Computed values

TlSn2I5 in I4/mcm was studied in r2SCAN+rVV10 (remark: or more), where its electron mass in the heaviest direction equals 50 mₑ.
LiCa2Ta3O10 in I-4m2 was studied in DFT (r2SCAN) (remark: or more), where its electron mass in the heaviest direction equals 50 mₑ and its hole mass in the heaviest direction equals 50 mₑ.
NaTiON in Pbcm was studied in DFT (r2SCAN) (remark: or more), where its electron mass in the heaviest direction equals 50 mₑ and its hole mass in the heaviest direction equals 50 mₑ.
Within r2SCAN+rVV10, Na2MnSbCl in P4/nmm (remark: or more) is found to have an electron mass in the heaviest direction of 50 mₑ and a hole mass in the heaviest direction of 50 mₑ.
Within r2SCAN+D4, NbNS in Pmmn (remark: or more) is found to have an electron mass in the heaviest direction of 50 mₑ.
YBi3O2S4 in P4mm was studied in r2SCAN+rVV10 (remark: or more), where its electron mass in the heaviest direction equals 50 mₑ and its hole mass in the heaviest direction equals 50 mₑ.
Within r2SCAN+rVV10, RbCrSCl in P4/nmm (remark: or more) is found to have an electron mass in the heaviest direction of 50 mₑ and a hole mass in the heaviest direction of 50 mₑ.
Within r2SCAN+rVV10, Bi6O4S5 in I4/mmm (remark: or more) is found to have an electron mass in the heaviest direction of 50 mₑ and a hole mass in the heaviest direction of 50 mₑ.
Within DFT (r2SCAN), WMoSe4 in P-6m2 (remark: or more) is found to have an electron mass in the heaviest direction of 50 mₑ.
LaMg2I7 in P21/m was studied in a calculation of effective masses (r2SCAN on HSE06+D3's structure, without spin-orbit coupling) (remark: or more), where its electron mass in the heaviest direction equals 50 mₑ.
Within DFT (r2SCAN), Ca5Ge5H2Br14 in P3m1 (remark: or more) is found to have an electron mass in the heaviest direction of 50 mₑ and a hole mass in the heaviest direction of 50 mₑ.
LiTiON in Pmmn was studied in DFT (r2SCAN) (remark: or more), where its electron mass in the heaviest direction equals 50 mₑ and its hole mass in the heaviest direction equals 50 mₑ.
alpha-HfNBr was studied in a calculation of effective masses (r2SCAN on HSE06+D3's structure, without spin-orbit coupling) (remark: or more), where its electron mass in the heaviest direction equals 50 mₑ.
Within DFT (r2SCAN), Ge6HBr5 in P3m1 (remark: or more) is found to have an electron mass in the heaviest direction of 50 mₑ and a hole mass in the heaviest direction of 50 mₑ.
Within r2SCAN+D4, beta-ZrNCl (remark: or more) is found to have an electron mass in the heaviest direction of 50 mₑ.
Within DFT (r2SCAN), beta-ZrI2 (remark: or more) is found to have an electron mass in the heaviest direction of 50 mₑ.